DFT results

formula  symmetry  system  theory  remark  result
tetragonal Co₆TiMgC₂  P4/mmm, tetragonal  -  GGA-PBEsol  doubtful: the average over energy may be far from the value at the Fermi level itself, and can even change the other way  D(E) averaged from about 0.2 eV below to about 0.2 eV above E_F 0.441 states/eV per atom
TaMoN2  P-3m1  -0.8% biaxial strain in the (10-10) plane  BLYP  -  volume per atom 10.8 Å³/atom
monoclinic ordered Hf₀.₁₂₅Ti₀.₈₇₅Si  Pm, monoclinic  -2.4% uniaxial strain along [100]  PET-MAD-S 1.6 (machine-learned potential)  -  volume per atom 14.9 Å³/atom
orthorhombic ordered Hf₀.₅Zr₀.₂₅Ti₀.₂₅O₂  C222, orthorhombic  +1% biaxial strain in the (001) plane  PET-MAD-S 1.6+D3(BJ) (machine-learned potential)  -  volume per atom 13.5 Å³/atom